Simulation summary

## atomic S adsorbed on bare C54-TiSi2(001), 0.64/nm² coverage
optB88-vdW results
remark: the thin slab distorts; the surface is metastable, as it has a lower form
shortest bond from adsorbate S to surface Si: 2.25 Å

## H2S on clean β-Si3N4(0001), coverage 0.67 × 10¹⁴ cm⁻², molecular state
r2SCAN+rVV10 results
remark: the surface is metastable, as it has a lower form; at best metastable, as a reacted form is lower in r2SCAN+rVV10
shortest bond from adsorbate S to surface Si: 2.31 Å
largest change in S-H bond length on adsorption: 0.017 Å